DFT results

| Compound | Symmetry | System | Method | Remark | Result |
|---|---|---|---|---|---|
| Sn2Si3 | Imm2 | at 6 GPa | PET-OMAD-S (machine-learned potential) | - | min. optical phonon freq. at Γ (imag. as negative) 22.47 cm^-1 |
| trigonal BaCa2Sb2 | #164 | - | DFT-LDA | without LO-TO splitting | highest-frequency Γ mode without LO–TO splitting 189 cm^-1 |